Σ11 (77-1)/(-5-57)[1-10] asymmetric tilt grain boundary in diamond-cubic Si by PBEsol (remark: from thin grains and few k-points, so it can be tenths of an eV off; a lower structure may exist; may depend on the cell's size) -> highest occupied eigenvalue relative to the bulk VBM -0.11 eV, E_LUL − E_CBM,bulk -0.02 eV